Computed values

Crystal & Symmetry & Functional & Volume per atom [Å^3/atom] \\
\hline
Ga4P3N & P-43m & GFN1-xTB (tight binding) & 20 \\
rhombohedral Cd5S3SeTe & R3m & PET-OMat-S (machine-learned potential) & 29 \\